Simulation summary

We ran r2SCAN meta-GGA on BaSrF4 in #174 and found that its density is 5.12 g/cm³ and its cohesive energy is 5.38 eV/atom.

When ScCrFeSi2 in #119 is calculated with r2SCAN meta-GGA, the density is 4.71 g/cm³, the energy above competing phases is 31 meV/atom, the cohesive energy is 4.79 eV/atom and the states at Fermi level is 0.37 per eV per atom.

When Ba3Y2Sc2O9 in #148 is calculated with DFT (PBE), the density is 5.39 g/cm³, the energy above competing phases is -9 meV/atom and the cohesive energy is 6.36 eV/atom.

When V2CO in #166 is calculated with DFT (PBE), the density is 5.80 g/cm³, the energy above competing phases is 123 meV/atom, the cohesive energy is 6.59 eV/atom and the states at Fermi level is 0.53 per eV per atom.

When CsRbSe in Pnma is calculated with r²SCAN+rVV10, the density is 4.11 g/cm³, the energy above competing phases is -16 meV/atom and the cohesive energy is 2.75 eV/atom.

We ran DFT (PBE) on Ba3PbN in #221 (non-spin-polarized) and found that its density is 6.06 g/cm³, its cohesive energy is 3.27 eV/atom and its states at Fermi level is 1.57 per eV per atom.

We ran r2SCAN meta-GGA on Ac3Pt4Ge4 in C2/m and found that its density is 11.61 g/cm³, its energy above competing phases is 28 meV/atom, its cohesive energy is 5.50 eV/atom and its states at Fermi level is 0.56 per eV per atom.

When Li3Ru6Zn2P6 in #107 is calculated with r2SCAN meta-GGA, the density is 6.22 g/cm³, the energy above competing phases is 22 meV/atom, the cohesive energy is 4.52 eV/atom and the states at Fermi level is 0.42 per eV per atom.

When K4PtSe5 in #51 (non-spin-polarized) is calculated with r²SCAN+rVV10, the density is 4.51 g/cm³ and the cohesive energy is 3.31 eV/atom.

We ran r2SCAN meta-GGA on K2LiAlF6 in P4/mmm and found that its density is 3.07 g/cm³, its energy above competing phases is 47 meV/atom and its cohesive energy is 4.66 eV/atom. When K2LiAlF6 (high-temperature form, P3m1) is measured, the density is 2.996 g/cm³ (single crystal, directly measured density).

We ran r²SCAN+rVV10 on Lu8B18O27Cl24 in #143 and found that its density is 3.48 g/cm³, its energy above competing phases is 42 meV/atom and its cohesive energy is 5.91 eV/atom.

We ran r2SCAN meta-GGA on Li7In3O8 in #164 and found that its density is 4.79 g/cm³, its energy above competing phases is 68 meV/atom and its cohesive energy is 4.17 eV/atom.

When Mg2(BH4)F3 in R-3 is calculated with r²SCAN+rVV10, the density is 1.65 g/cm³, the energy above competing phases is 98 meV/atom and the cohesive energy is 3.98 eV/atom.

When Cs2O in #14 is calculated with r²SCAN+rVV10, the density is 5.05 g/cm³, the energy above competing phases is 34 meV/atom and the cohesive energy is 2.63 eV/atom. Measurements on Cs2O (R-3m) find a density of 4.65 g/cm³ and a cohesive energy of 2.58 eV per atom (heats of formation).

When LiBaI2Br in #63 is calculated with r2SCAN meta-GGA, the density is 4.31 g/cm³ and the cohesive energy is 3.39 eV/atom.

We ran DFT (PBE) on TaIr3B2 in #191 and found that its density is 16.90 g/cm³, its energy above competing phases is 261 meV/atom, its cohesive energy is 7.34 eV/atom and its states at Fermi level is 0.47 per eV per atom.

We ran r²SCAN+rVV10 on Na2HfI6 in #87 and found that its density is 4.56 g/cm³ and its cohesive energy is 3.12 eV/atom.

When Mn5N3 in #139 is calculated with r2SCAN meta-GGA, the density is 6.07 g/cm³, the energy above competing phases is 7 meV/atom, the cohesive energy is 4.36 eV/atom and the states at Fermi level is 0.33 per eV per atom.

We ran r2SCAN meta-GGA on YPd3B in Pm-3m and found that its density is 8.81 g/cm³, its cohesive energy is 5.15 eV/atom and its states at Fermi level is 0.47 per eV per atom.

When VMnOs4Ge2 in #123 is calculated with r2SCAN meta-GGA, the density is 15.43 g/cm³, the energy above competing phases is 73 meV/atom, the cohesive energy is 6.09 eV/atom and the states at Fermi level is 0.42 per eV per atom.

When CaFe2O4 in #63 is calculated with r²SCAN+U, the density is 4.77 g/cm³. Experimentally, CaFe2O4 (Pnma) has a density of 4.68 g/cm³.

When Ti8Co16Ga3Ge4C2 in #139 is calculated with r2SCAN meta-GGA, the density is 7.88 g/cm³, the energy above competing phases is 94 meV/atom, the cohesive energy is 5.02 eV/atom and the states at Fermi level is 0.26 per eV per atom.

We ran DFT (PBE) on Sr3PbS4 in #221 and found that its density is 4.50 g/cm³, its energy above competing phases is -10 meV/atom and its cohesive energy is 4.27 eV/atom.

We ran r²SCAN+U on CoFe3V2O10 in #5 and found that its density is 4.16 g/cm³ and its energy above competing phases is 42 meV/atom.

We ran r2SCAN meta-GGA on NbW8Mn in #160 and found that its density is 16.97 g/cm³, its energy above competing phases is 71 meV/atom, its cohesive energy is 7.30 eV/atom and its states at Fermi level is 0.42 per eV per atom.

When KInF3 in Fm-3m is calculated with r2SCAN meta-GGA, the density is 3.62 g/cm³ and the cohesive energy is 3.82 eV/atom.

When MnCoP in #216 is calculated with DFT (PBE), the density is 6.59 g/cm³, the cohesive energy is 4.55 eV/atom and the states at Fermi level is 0.82 per eV per atom.

We ran r2SCAN meta-GGA on CaLaNi10 in #115 and found that its density is 7.81 g/cm³, its energy above competing phases is 184 meV/atom, its cohesive energy is 4.35 eV/atom and its states at Fermi level is 0.93 per eV per atom.

When Rb2CrCl4 in #139 is calculated with r²SCAN+U, the density is 2.97 g/cm³, the energy above competing phases is 13 meV/atom and the states at Fermi level is 0.10 per eV per atom. In the lab, Rb2CrCl4 (phase not stated) shows a density of 2.91 g/cm³.

We ran r²SCAN+rVV10 on BaYAlSe4 in #4 and found that its density is 4.88 g/cm³, its energy above competing phases is 52 meV/atom and its cohesive energy is 4.89 eV/atom.

When BeBrF in #62 is calculated with r²SCAN+rVV10, the density is 3.22 g/cm³, the energy above competing phases is 8 meV/atom and the cohesive energy is 4.41 eV/atom.

When HgTlAs in #62 is calculated with r²SCAN+rVV10, the density is 10.47 g/cm³, the energy above competing phases is 42 meV/atom, the cohesive energy is 2.04 eV/atom and the states at Fermi level is 0.04 per eV per atom.